Computed values

Crystal, System, Theory, Remark, Result
gaseous HfF, -, PBE0-D3(BJ), spin-orbit coupling is treated only roughly, Hf-F distance (centre to ligand) 1.850 Å; intrinsic atomic orbital charge on the central Hf 0.44 e; Bader charge on the central Hf 0.72 e
product complex (PC) for the ligand exchange HfF4(g) + Si2H6(g) → HfHF3(g) + SiH3SiH2F(g), singlet state, ωB97X-D3(BJ), -, Hf-F distance (bond that the reaction breaks) 2.31 Å; Hf-F Mayer bond order (bond that the reaction breaks) 0.23; Si-H distance (bond that the reaction breaks) 2.62 Å; Si-H Mayer bond order (bond that the reaction breaks) 0.04; Hf-H distance (bond that the reaction forms) 1.88 Å; Hf-H Mayer bond order (bond that the reaction forms) 0.88